When Al migration by the vacancy mechanism in NiSi in Pnma (on Si's site, paired with a vacancy of Si, axes b < a < c) is calculated with RPBE on r2SCAN geometries (remark: not checked against measurements; an upper bound; activation energies built on it missed their lab check), the Em along [010] is 1.32 eV, the upper limit on the migration energy for diffusion in all three dimensions is 1.44 eV and the highest saddle-point energy for solute jumps, relative to the most stable solute–vacancy pair is 0.52 eV.
When a Ga atom (bonded to 4 O; 3.97 Å from the defect) at an O vacancy (charge +2; the missing O was bonded to 2 In, 1 Ga and 1 Zn; nearest metals Zn at 2.1 Å, In at 2.5 Å, In at 2.5 Å, Ga at 2.7 Å and In at 3.5 Å) in a-InGaZnO (In:Ga:Zn = 3:1:1) is calculated with LAK on r2SCAN geometries (remark: such values missed their lab check; a learned potential made the glass; includes a lasting rearrangement of the glass; the sign means little, as η is near 1), the ⁷¹Ga QCC (C_Q) is 19.1 MHz.